Computed values

With transition-state theory on r²SCAN+rVV10, we obtain for the etch step CH3Cl(g) → CH3 (on 1 Si) + Cl (on 1 Si) (CH3Cl breaking its C-Cl bond) on bare Si(100), with buckled dimers (p(2×2)) (1.18 nm² cell) (remark: not checked against measurements) a log10 of the rate constant of crossing the barrier in s⁻¹ (from the adsorbed state, 25 °C) of 10.6, a log10 of the rate constant of crossing the barrier in s⁻¹ (from the adsorbed state, 250 °C) of 11.5 and a log10 of the rate constant of crossing the barrier in s⁻¹ (from the adsorbed state, 600 °C) of 12.0.